{"formula": "zinc-blende BP", "sg": "F-43m", "case": "interstitial C, with the pure elements as reservoirs", "xc": "rev-vdW-DF2 with HSE06 band edges", "remark": "a lower state may be missing; not checked against measurements", "formation energy (EF = Eg/2) [eV]": 5.60, "equilibrium charge state for a mid-gap Fermi level [e]": 0.00}